Computed values

1. monoclinic HfO2, indium incorporated on the hafnium sublattice neighboring a vacant oxygen site (InHf–VO), on O bonded to 3 Hf at 2.08 Å on average, magnetization 1 μB per cell at charge 0 and 0 μB per cell at charge -1: DD-r2SCAN + one-dimensional multiphonon theory with HSE06 coupling (remark: one charge is never the lowest (negative U); one vibration describes it poorly; depends on where the coupling is taken; such values missed their lab check badly, and real capture can be far faster) σ_n(T = 300 K) for direct multiphonon capture of an electron at a defect of charge 0 6.8e-19 cm²
2. β-Si3N4 (P6_3/m, #176), nitrogen self-interstitial (N_i), total magnetic moment 0 μB for q = -1 and 1 μB for q = -2, metastable configuration at q = -1: r2SCAN + one-dimensional multiphonon theory with HSE06 coupling (remark: one charge is never the lowest (negative U); such values missed their lab check badly, and real capture can be far faster) σ_n(T = 300 K) for direct multiphonon capture of an electron at a defect of charge -1 2.6e-20 cm²
3. wurtzite GaN, lithium incorporated on the gallium sublattice neighboring a vacant nitrogen site (LiGa–VN), total magnetic moment 0 μB for q = +1 and 1 μB for q = 0: DD-r2SCAN + one-dimensional multiphonon theory with HSE06 coupling (remark: one charge is never the lowest (negative U); from an extrapolated curve; such values missed their lab check badly, and real capture can be far faster) σ_n(T = 300 K) for direct multiphonon capture of an electron at a defect of charge +1 4.7e-16 cm²
4. InGaZnO4 (P2/m, #10), selenium incorporated on the oxygen sublattice (SeO), ordered cation arrangement, O site bonded to 1 Ga and 3 In at 2.15 Å on average, net magnetization 0 μB (q = +4), 1 μB (q = +3): r2SCAN + one-dimensional multiphonon theory with HSE06 coupling (remark: it has rearranged away from the named sites; one charge is never the lowest (negative U); an unsure charge correction; the carrier changes its orbital on the way; from an extrapolated curve; other routes probably dominate; such values missed their lab check badly, and real capture can be far faster) σ_n(T = 300 K) for direct multiphonon capture of an electron at a defect of charge +4 1.7e-15 cm²
5. 4H-SiC (P6_3mc, #186), silicon divacancy (VSi–VSi), at two h-type Si lattice sites, spin moment 6 μB in the -2 charge state and 5 μB in the -3 charge state, the -2 state being metastable rather than the lowest-energy form: HSE06 + one-dimensional multiphonon theory (remark: the same atoms are lower as another defect; the spin is unsure; the pair isn't bound at some charges; other routes probably dominate; such values missed their lab check badly, and real capture can be far faster) σ_n(T = 300 K) for direct multiphonon capture of an electron at a defect of charge -2 2.7e-24 cm², σ_n(T = 450 K) for direct multiphonon capture of an electron at a defect of charge -2 1.6e-23 cm², electron trapping coefficient at 300 K via direct multiphonon emission, trap charge state -2 prior to capture 5.3e-17 cm³/s, activation energy of the electron capture cross-section near 300 K, charge state -2 0.11 eV
6. c-Si, gallium–vacancy pair (GaSi–VSi), total magnetic moment 1 μB for q = 0 and 2 μB for q = -1: HISS + one-dimensional multiphonon theory with HSE06 coupling (remark: the spin is unsure; such values missed their lab check badly, and real capture can be far faster) σ_n(T = 300 K) for direct multiphonon capture of an electron at a defect of charge 0 5.3e-17 cm²
7. β-Ga2O3 (C2/m), interstitial N, net spin 1 μB at charge +2 and 2 μB at charge +1, in a metastable form at charge +2: DD-r2SCAN + one-dimensional multiphonon theory with HSE06 coupling (remark: other routes probably dominate; depends on where the coupling is taken; such values missed their lab check badly, and real capture can be far faster) σ_n(T = 300 K) for direct multiphonon capture of an electron at a defect of charge +2 2.3e-21 cm²
8. alpha-quartz SiO2 (P3221), C on Si's site, net spin 1 μB at charge -1 and 0 μB at charge -2: HSE06 + one-dimensional multiphonon theory (remark: it has rearranged away from the named sites; one charge is never the lowest (negative U); the same atoms are lower as another defect; a lower electronic state was found; the repulsion is overstated; depends on where the coupling is taken; such values missed their lab check badly, and real capture can be far faster) σ_n(T = 300 K) for direct multiphonon capture of an electron at a defect of charge -1 1.4e-23 cm², σ_n(T = 450 K) for direct multiphonon capture of an electron at a defect of charge -1 1.4e-21 cm², electron trapping coefficient at 300 K via direct multiphonon emission, trap charge state -1 prior to capture 2.4e-16 cm³/s, activation energy of the electron capture cross-section near 300 K, charge state -1 0.33 eV